With r2SCAN+rVV10, we obtain for amorphous As31Ge38Se31 (remark: a learned potential made the glass; this method failed its lab check; its conductivities tend to be low) a κAF(100 K) of 0.181 W/m·K, a κAF(150 K) of 0.195 W/m·K, a κAF(200 K) of 0.201 W/m·K, a κAF(250 K) of 0.204 W/m·K, a κAF(400 K) of 0.208 W/m·K and a κAF(500 K) of 0.208 W/m·K. Calculations on amorphous Zr0.58Ta0.3Nb0.12O2.21 with r2SCAN+rVV10 (remark: a learned potential made the glass; this method failed its lab check; its conductivities tend to be low) yield a κAF(600 K) of 1.05 W/m·K.